Computed values

GW (G0W0@r2SCAN) predicts that Sc2ZnVO6 (P1) has a calculated energy separation between the highest filled and lowest empty states of 1.949 eV. optB88-vdW gives H substituting for O in HgO (P3221) (16.7% H) a calculated energy separation between the highest filled and lowest empty states of 0.000 eV. HSE06 hybrid DFT gives Cd substituting for In in BaInCrF6 (P3m1) (1 in 6) a calculated energy separation between the highest filled and lowest empty states of 1.711 eV, a net spin magnetization integrated over the cell of 19 Bohr magnetons and a max. atomic spin moment ms of 2.574 Bohr magnetons. DD-RSH-CAM predicts that a Te-for-Br substitution (Te_Br) (5-fold site) in CsBeBr3 (C2/m) (1-in-24 replacement) has a calculated energy separation between the highest filled and lowest empty states of 3.411 eV, a net spin magnetization integrated over the cell of 1 Bohr magnetons and a max. atomic spin moment ms of 0.621 Bohr magnetons. DFT (PBEsol) predicts that Cl substituting for S (site 3 of 3) in Hg5ZnS3Se3 (P3m1) (1 in 9) has a calculated energy separation between the highest filled and lowest empty states of 0.000 eV. optB86b-vdW predicts that Ir substituting for Zn (site 1 of 8) in ZnS (P3m1) (12.5% Ir) has a calculated energy separation between the highest filled and lowest empty states of 0.000 eV. HSE06+D3(BJ) gives a Sn-for-In substitution (Sn_In) (site 4 of 8) in In4TeSe2S (Pm) (1-in-16 replacement) a calculated energy separation between the highest filled and lowest empty states of 0.000 eV. DSH predicts that a Ge-for-As substitution (Ge_As) in ScAsO3 (R3m) (1-in-7 replacement) has a calculated energy separation between the highest filled and lowest empty states of 3.534 eV, a net spin magnetization integrated over the cell of 1 Bohr magnetons and a max. atomic spin moment ms of 0.370 Bohr magnetons. DFT-LDA gives a neutral As self-interstitial (As_i) in Ga3AsSb2 (Pmm2) (supercell of 24 atoms) a calculated energy separation between the highest filled and lowest empty states of 0.000 eV. HSE06 hybrid DFT gives a neutral Cu interstitial (Cu_i) in RbKTeF6 (P3) (supercell of 27 atoms) a calculated energy separation between the highest filled and lowest empty states of 2.776 eV, a net spin magnetization integrated over the cell of 1 Bohr magnetons and a max. atomic spin moment ms of 0.598 Bohr magnetons. HSE12s gives a Pb-for-Sn substitution (Pb_Sn) (site 5 of 5) in Sn5Ge8C (Cm) (1-in-15 replacement) a calculated energy separation between the highest filled and lowest empty states of 0.000 eV. TPSS predicts that a Bi-for-Te substitution (Bi_Te) (next to 1 Cd and 3 Mg) in Mg3Cd3S4Te2 (P3m1) (1-in-8 replacement) (remark: doubtful: the moment doesn't fit the electron count, so bands are partly filled on this k-mesh) has a calculated energy separation between the highest filled and lowest empty states of 0.000 eV.